DFT results

[r²SCAN] orthorhombic Bi2Ti in Fddd: resistivity times mean free path along worst axis = 38.5 ×10⁻¹⁶ Ω m²
[r²SCAN] orthorhombic Al3Ni5Si2 in Cmcm: resistivity times mean free path along worst axis = 26.4 ×10⁻¹⁶ Ω m²
[r²SCAN] hexagonal Cu4Hf3Si2 in P-62m: resistivity times mean free path along worst axis = 27.6 ×10⁻¹⁶ Ω m²
[r²SCAN+U] orthorhombic FeCaO3 in Imma: resistivity times mean free path along worst axis = 39.2 ×10⁻¹⁶ Ω m², spin polarisation of current = 100 %
[r²SCAN] hexagonal Ga3La10As3 in P-62m: resistivity times mean free path along worst axis = 42.8 ×10⁻¹⁶ Ω m², spin polarisation of current = -11 %
[r²SCAN] Zr6AlTe2 in P-62m: resistivity times mean free path along worst axis = 36.4 ×10⁻¹⁶ Ω m²
[r²SCAN] Ba3Mg7Zn2 in R-3m: resistivity times mean free path along worst axis = 26.6 ×10⁻¹⁶ Ω m²
[r²SCAN] orthorhombic Zn2Y3Si3 in Cmcm: resistivity times mean free path along worst axis = 30.4 ×10⁻¹⁶ Ω m²
[r²SCAN] V2Pd9In in P4/mmm: resistivity times mean free path along worst axis = 69.4 ×10⁻¹⁶ Ω m²
[r²SCAN] tetragonal MnWYSi2 in I-4m2: resistivity times mean free path along worst axis = 27.6 ×10⁻¹⁶ Ω m², spin polarisation of current = -35 %
[r²SCAN] Co5Ir in Amm2: resistivity times mean free path along worst axis = 11.0 ×10⁻¹⁶ Ω m², spin polarisation of current = 37 %
[r²SCAN] trigonal Cu2Rh3Sb in P-3m1: resistivity times mean free path along worst axis = 14.5 ×10⁻¹⁶ Ω m²
[r²SCAN] orthorhombic SnHf2Sc in Cmcm: resistivity times mean free path along worst axis = 141 ×10⁻¹⁶ Ω m²
[r²SCAN] triclinic Mn21Cr2C6 in P1: resistivity times mean free path along worst axis = 89.6 ×10⁻¹⁶ Ω m², spin polarisation of current = -27 %
[r²SCAN] Cu5AlGe in P4/mmm: resistivity times mean free path along worst axis = 9.49 ×10⁻¹⁶ Ω m²
[r²SCAN] Np2MnIr3 in R-3m: resistivity times mean free path along worst axis = 14.5 ×10⁻¹⁶ Ω m², spin polarisation of current = -29 %
[r²SCAN] tetragonal AgCu3Sr2Sb4 in P-4m2: resistivity times mean free path along worst axis = 55.9 ×10⁻¹⁶ Ω m²
[r²SCAN+rVV10] orthorhombic Sn2Se2S in Immm: resistivity times mean free path along worst axis = 34.6 ×10⁻¹⁶ Ω m²
[r²SCAN] rhombohedral Pt2RhRuLa6 in R3: resistivity times mean free path along worst axis = 30.4 ×10⁻¹⁶ Ω m²
[r²SCAN] GdZn2 in Imma: resistivity times mean free path along worst axis = 16.0 ×10⁻¹⁶ Ω m², spin polarisation of current = 10 %
[r²SCAN] PdAuO2 in P63/mmc: resistivity times mean free path along worst axis = 141 ×10⁻¹⁶ Ω m²
[r²SCAN] monoclinic Cu2PtY8 in C2/m: resistivity times mean free path along worst axis = 37.6 ×10⁻¹⁶ Ω m², spin polarisation of current = 23 %
[r²SCAN] tetragonal Pd3NiSc4 in P4/mmm: resistivity times mean free path along worst axis = 9.15 ×10⁻¹⁶ Ω m²
[r²SCAN] orthorhombic Ga10NiPr3 in Pmmm: resistivity times mean free path along worst axis = 70.6 ×10⁻¹⁶ Ω m²
[r²SCAN] tetragonal Pt9Pd2V in P4/mmm: resistivity times mean free path along worst axis = 11.1 ×10⁻¹⁶ Ω m², spin polarisation of current = 3 %
[r²SCAN] trigonal Zn2Ag4Li3 in P-3m1: resistivity times mean free path along worst axis = 14.0 ×10⁻¹⁶ Ω m²
[r²SCAN] monoclinic CuNb2As in P21/m: resistivity times mean free path along worst axis = 43.0 ×10⁻¹⁶ Ω m²
[r²SCAN] ScAgZn11 in C2/m: resistivity times mean free path along worst axis = 16.1 ×10⁻¹⁶ Ω m²
[r²SCAN] monoclinic AlPd8Te2 in C2/m: resistivity times mean free path along worst axis = 23.9 ×10⁻¹⁶ Ω m²
[r²SCAN] hexagonal Zr5Si3Sb in P63/mcm: resistivity times mean free path along worst axis = 43.5 ×10⁻¹⁶ Ω m²
[r²SCAN] tetragonal VHfGe in I4/mmm: resistivity times mean free path along worst axis = 81.7 ×10⁻¹⁶ Ω m²
[r²SCAN] tetragonal LaSeS in I4/mmm: resistivity times mean free path along worst axis = 542 ×10⁻¹⁶ Ω m²